Computed values

| formula | space group | system | functional | remark | result |
|---|---|---|---|---|---|
| alpha-quartz SiO2 | - | Zr_{Si}–Al_{Si}, net magnetization 2 μB (q = +1), 1 μB (q = 0), metastable geometry for q = 0 | HSE06 | it has rearranged away from the named sites; the same atoms are lower as another defect; such energies were too low in their lab check | vertical emission energy if radiative (electron capture at charge +1) 4.71 eV; vertical photoionization energy (hole release from charge +1) 3.11 eV |
| zinc blende GaP | - | point defect P_{i}, net magnetization 0 μB (q = +1), 1 μB (q = 0), metastable geometry for q = 0 | HISS | such values missed their lab check | vertical emission energy if radiative (electron capture at charge +1) 0.33 eV; vertical photoionization energy (electron release from charge 0) 1.25 eV; vertical emission energy if radiative (hole capture at charge 0) 1.30 eV; vertical photoionization energy (hole release from charge +1) 2.21 eV |
| wurtzite GaN | P63mc | Be on Ga's site next to Ca on Ga's site, net spin 1 μB at charge -1 and 0 μB at charge -2 | DD-r2SCAN | the pair isn't bound at some charges; such values missed their lab check | vertical emission energy if radiative (electron capture at charge -1) 1.28 eV; vertical photoionization energy (electron release from charge -2) 2.66 eV; vertical emission energy if radiative (hole capture at charge -2) 1.03 eV; vertical photoionization energy (hole release from charge -1) 2.41 eV |
| c-Si | - | Pt_{Si}–N_{Si}, spin-polarized, total moment 0 μB at charge state +1 and 1 μB at charge state 0 | HISS | one charge is never the lowest (negative U); such values missed their lab check | vertical emission energy if radiative (electron capture at charge +1) 0.61 eV; vertical photoionization energy (electron release from charge 0) 0.90 eV; vertical emission energy if radiative (hole capture at charge 0) 0.52 eV; vertical photoionization energy (hole release from charge +1) 0.81 eV |